{"formula": "KScSn2O6", "sg": "P4/mmm, no. 123", "xc": "r²SCAN", "harmonic mean of the directional hole effective masses [m_0]": 1.456}
{"formula": "B1 AlN", "case": "-2% isotropic strain within the (001) plane", "xc": "GGA-PBE", "calculated energy gap [eV]": 4.39, "expt.": "unstrained AlN (adamantine, P63mc): band gap = 6.2 eV (300 K)"}
{"formula": "Na2SbNbO6", "sg": "P4/mmm, no. 123", "xc": "GW (G₀W₀@PBE)", "calculated energy gap [eV]": 2.43}
{"formula": "W3S4Se2", "case": "2D sheet, -1.5% uniaxial strain along the shortest lattice vector", "xc": "GFN1-xTB (tight binding)", "calculated direct band gap [eV]": 2.237}
{"formula": "WS2", "case": "2D sheet, biaxial strain ε_∥ = +1%", "xc": "SevenNet-0 (machine-learned potential)", "strain energy [meV/atom]": 3.070, "average in-plane stress (tensile positive) [N/m]": 1.645}
{"formula": "Ga2AlN2Sb", "sg": "P3m1, no. 156", "xc": "GGA-PBE", "electronic density of states near the Fermi level (within about 0.2 eV) [states/eV per atom]": 0.218, "elastic tensor component C11 [GPa]": 183.1, "elastic tensor component C12 [GPa]": 84.55, "elastic tensor component C13 [GPa]": 2.65, "elastic tensor component C33 [GPa]": 9.33, "elastic tensor component C44 [GPa]": -6.50}
{"formula": "SbNbC2", "case": "sheet, -2.4% uniaxial strain in its plane, at right angles to a shortest lattice vector", "xc": "PBE+SOC", "remark": "doubtful", "conduction band minimum below the vacuum level [eV]": 5.12}
{"formula": "ordered Cd0.5Zn0.5S0.5Se0.5", "sg": "R3m, no. 160", "xc": "GGA-PBEsol", "ΔE_f [eV atom⁻¹]": -0.65}
{"formula": "ordered ScSbSe1.5Te1.5", "sg": "R3m, no. 160", "xc": "PBE+D3(BJ)", "calculated density [g/cm3]": 5.878, "⟨d_NN⟩ [Å]": 2.827, "unit-cell edge length a [Å]": 4.017, "c lattice constant [Å]": 57.81, "average distance from the Sc site to its 6 nearest neighbors [Å]": 2.782}
{"formula": "yavapaiite-type BaMoP2O8", "case": "ε_[001] = -2%, uniaxial", "xc": "GGA-PBEsol", "calculated energy gap [eV]": 0.00}
{"formula": "InCrO3", "sg": "Pna21, no. 33", "case": "↑↓↑↓ spin stacking of (001) planes", "xc": "PBE+U", "calculated direct band gap [eV]": 2.085}
{"formula": "K3TaNb2O9", "sg": "Cm", "xc": "MACE-MPA-0 (machine-learned potential)", "mean atomic volume [A^3/atom]": 13.5}
{"formula": "ordered Ge0.75Sn0.25", "sg": "P3m1, no. 156", "xc": "GFN1-xTB (tight binding)", "mean atomic volume [A^3/atom]": 26.1}
{"formula": "Ga7PAs6", "sg": "R3m, no. 160", "case": "-3.6% isotropic strain within the (0001) plane", "xc": "GGA-PBE", "mean atomic volume [A^3/atom]": 22.0}
{"formula": "Ga2Al5As7", "sg": "C2", "case": "-1.5% biaxial strain in the (100) plane", "xc": "GGA-PBEsol", "unit-cell edge length a [Å]": 12.87, "lattice parameter b [Å]": 5.595, "c lattice constant [Å]": 8.859, "calculated density [g/cm3]": 4.194, "⟨d_NN⟩ [Å]": 2.444, "minimum first-shell coordination distance d_min of Ga [Å]": 2.448}
{"formula": "CdHfMoO6", "sg": "P312, no. 149", "xc": "LAK", "mean atomic volume [A^3/atom]": 13.1}